CaZrO3 (space group Cmcm) by r²SCAN => net magnetic moment 0.0 μB per atom
monoclinic WNi$_{3}$P$_{4}$ (space group C2/m, No. 12) by r2SCAN+rVV10 => net magnetic moment 0.0 μB per atom
orthorhombic Ir$_{3}$Si$_{4}$ (space group Pnma, No. 62) by r²SCAN => net magnetic moment 0.0 μB per atom
monoclinic SrMoSiO$_{6}$ (space group P2, No. 3) by r²SCAN => net magnetic moment 0.0 μB per atom
trigonal MgNb$_{2}$N$_{4}$ (space group P3, No. 143) by r2SCAN+rVV10 (remark: the magnetic order is undecided) => net magnetic moment 0.0 μB per atom
monoclinic Ti$_{2}$VO$_{5}$ (space group C2/c, No. 15) by r2SCAN+U => net magnetic moment 0.0 μB per atom
PdAl2O4 (space group P2/m) by r²SCAN => net magnetic moment 0.0 μB per atom
Zn$_{2}$SiO$_{4}$ phase III by r²SCAN => net magnetic moment 0.0 μB per atom
triclinic CrTi$_{2}$O$_{7}$ (space group P$\bar{1}$, No. 2) by r2SCAN+rVV10 => net magnetic moment 0.0 μB per atom
triclinic C$_{21}$N (space group P$\bar{1}$, No. 2) by r2SCAN+rVV10 => net magnetic moment 0.0 μB per atom
hexagonal CoNb$_{8}$N$_{9}$ (space group P$\bar{6}$m2, No. 187) by r²SCAN (remark: the magnetic order is undecided) => net magnetic moment 0.0 μB per atom
Cu5FeGa4Rh2O13 (space group P-6m2) by r2SCAN+U (remark: the magnetic order is undecided) => net magnetic moment 0.0 μB per atom
trigonal LaAu$_{2}$InO$_{4}$ (space group P$\bar{3}$c1, No. 165) by r²SCAN => net magnetic moment 0.0 μB per atom
Cu2VO5 (space group P-1) by r²SCAN => net magnetic moment 0.2 μB per atom
monoclinic CaMnTiN$_{3}$ (space group C2/m, No. 12) by r2SCAN+U => net magnetic moment 0.0 μB per atom
C8HS (space group P1) by r2SCAN+rVV10 => net magnetic moment 0.0 μB per atom
CoGeMo2Se6 (space group P1) by r2SCAN+rVV10 => net magnetic moment 0.0 μB per atom
barium chromium ruthenium oxide Ba₂CrRuO₆ (space group Fm3̄m, #225) by r²SCAN => net magnetic moment 0.0 μB per atom
orthorhombic MnMoBO$_{4}$ (space group Pnma, No. 62) by r2SCAN+U => net magnetic moment 0.0 μB per atom
tetragonal MgMn$_{2}$Pd$_{3}$ (space group P4/mmm, No. 123) by r²SCAN => net magnetic moment 0.0 μB per atom
GeW2O6 (space group I4/mmm) by r²SCAN => net magnetic moment 0.0 μB per atom
iron molybdenum oxide FeMoO₃ (space group C2/m, #12) by HSE06 => net magnetic moment 0.0 μB per atom
LiCrTc2O6 (space group R3) by r2SCAN+U => net magnetic moment 0.3 μB per atom
triclinic CoSc$_{2}$VN$_{4}$ (space group P$\bar{1}$, No. 2) by r2SCAN+rVV10 (remark: the magnetic order is undecided) => net magnetic moment 0.1 μB per atom